Calculated properties

compound, case, theory, remark, result
rupture of the silicon–oxygen bond of the low-k organosilicate model compound Si(CH3)3-OSiH3 by the HF2⁻ anion in an aqueous medium, "3 further explicit waters, etchant at 1 mol/L, associative path", LC-ωPBE-D3(BJ)/SMD//B3LYP-D4, this method missed its lab check; the change with temperature is unreliable, "log10 k (Eyring, per bond, k in s⁻¹, 80 °C, 1 M etchant) -1.9"
aqueous cleavage of the Si-O bond of SiF3-OB(OH)3⁻ (a cluster model of borosilicate glass) by F⁻, "3 further explicit waters, etchant at 1 mol/L, associative path", PBE0-D3(BJ)/SMD//B3LYP-D4, this method missed its lab check; the change with temperature is unreliable; continuum solvation is poor at so high a charge, "log10 k (Eyring, per bond, k in s⁻¹, 80 °C, 1 M etchant) 3.5"
reaction of aqueous HF plus H3O⁺ that breaks the Hf–N bond in a Hf(OH)3-NHHf(OH)3 cluster representing the oxidized surface of hafnium nitride, "3 further explicit waters, etchant at 1 mol/L, its parts already together, a path on which the metal first binds the new group", PBE0-D3(BJ)/SMD//B3LYP-D4, "this method missed its lab check; the change with temperature is unreliable; rough, as its top isn't a saddle; the metal has fewer neighbors than in many solids, so may react far more easily than its film; the metal may hold too few waters; ωB97M-V's barriers on metals are below measured ones; forms with a further bridge, which can be much lower, were left out", lg(k/s⁻¹) per bond from Eyring theory at 80 °C and c(preassociated etchant) = 1 mol/L 3.8
aqueous cleavage of the Si-O bond of Si(OCH3)2(CH2OC(O)(C(CH3)(=CH2)))-OCH3 by acid hydrolysis with H3O⁺, "3 further explicit waters, etchant at 1 mol/L, associative path", PBE0-D3(BJ)/SMD//B3LYP-D4, "this method missed its lab check; the change with temperature is unreliable; probably too high, as the hydronium must stay beside the bond", "log10 k (Eyring, per bond, k in s⁻¹, 80 °C, 1 M etchant) 1.3; log10 k (Eyring, per bond, k in s⁻¹, 160 °C, 1 M etchant) 1.7"
"aqueous Si–O hydrolysis (cluster: Si(OH)2F-OSi(OH)3, model for: SiO2, reagent: H2O, assisting species: H3PO4)", "3 further explicit waters, etchant at 1 mol/L, associative path", PBE0-D3(BJ)/SMD//B3LYP-D4, this method missed its lab check; the change with temperature is unreliable, "log10 k (Eyring, per bond, k in s⁻¹, 80 °C, 1 M etchant) 4.0; log10 k (Eyring, per bond, k in s⁻¹, 160 °C, 1 M etchant) 3.4"
aqueous cleavage of the Si-N bond of Si(NH2)3-N(SiH3)2 (a cluster model of silicon nitride) by water (helped by NH4⁺), "3 further explicit waters, etchant at 1 mol/L, associative path", PBE0-D3(BJ)/SMD//B3LYP-D4, "this method missed its lab check; the change with temperature is unreliable; probably overstates the barrier, as another protonated group would leave first; another path, with a much lower barrier, may be taken instead; ωB97M-V's Si-N barriers are far below those from measured etch rates", "log10 k (Eyring, per bond, k in s⁻¹, 80 °C, 1 M etchant) 1.4"
F⁻-assisted Ge–Si bond oxidation by H2O2 in water for the GeH2(SiH3)-SiH3 cluster model of SiGe, "3 further explicit waters, etchant at 1 mol/L, its parts already together, multistep oxidation", LC-ωPBE-D3(BJ)/SMD//B3LYP-D4, this method missed its lab check; the change with temperature is unreliable; ωB97M-V's barriers for Ge and SiGe are far above those from measured etch rates, lg(k/s⁻¹) per bond from Eyring theory at 80 °C and c(preassociated etchant) = 1 mol/L -8.4
"bond-cleaving attack of HF, accompanied by HCl, on the Si–N bond of the Si3N4 cluster model Si(OH)3-NHSiH3 in water", "3 further explicit waters, etchant at 1 mol/L, its parts already together, associative path", ωB97M-V/C-PCM//B3LYP-D4, this method missed its lab check; the change with temperature is unreliable; ωB97M-V's Si-N barriers are far below those from measured etch rates, lg(k/s⁻¹) per bond from Eyring theory at 80 °C and c(preassociated etchant) = 1 mol/L 8.8
aqueous oxidation of the Si-Si bond of SiF-Si across the dimer of a nine-atom cage cut from Si(100) and capped with H (a cluster model of silicon) by peracetic acid, "3 further explicit waters, etchant at 1 mol/L, multistep oxidation", LC-ωPBE-D3(BJ)/SMD//B3LYP-D4, this method missed its lab check; the change with temperature is unreliable, "log10 k (Eyring, per bond, k in s⁻¹, 80 °C, 1 M etchant) -1.2"
the aqueous cleavage of the Si-N bond of Si(NH2)3-NHSi(OH)3 (a cluster model of silicon nitride) by HF, "3 further explicit waters, etchant at 1 mol/L, associative path", LC-ωPBE-D3(BJ)/SMD//B3LYP-D4, "this method missed its lab check; the change with temperature is unreliable; probably overstates the barrier, as another protonated group would leave first; ωB97M-V's Si-N barriers are far below those from measured etch rates", "log10 k (Eyring, per bond, k in s⁻¹, 80 °C, 1 M etchant) 7.4"
aqueous-phase attack of the OH⁻ ion that cleaves the Si–N bond of Si(NHSiH3)F2-NHSiH3 (a cluster representing silicon nitride), "3 further explicit waters, etchant at 1 mol/L, associative path", r2SCAN-D4/SMD//B3LYP-D4, this method missed its lab check; the change with temperature is unreliable; ωB97M-V's Si-N barriers are far below those from measured etch rates, "log10 k (Eyring, per bond, k in s⁻¹, 80 °C, 1 M etchant) 5.9"
"Zr-N scission by HF at an oxidized Zr nitride surface (aqueous, cluster model ZrF3-NHZr(OH)3)", "3 further explicit waters, etchant at 1 mol/L, a path on which the metal first binds the new group", PBE0-D3(BJ)/SMD//B3LYP-D4, "this method missed its lab check; the change with temperature is unreliable; the metal has fewer neighbors than in many solids, so may react far more easily than its film; the metal may hold too few waters; ωB97M-V's barriers on metals are below measured ones; forms with a further bridge, which can be much lower, were left out", "log10 k (Eyring, per bond, k in s⁻¹, 80 °C, 1 M etchant) 4.7"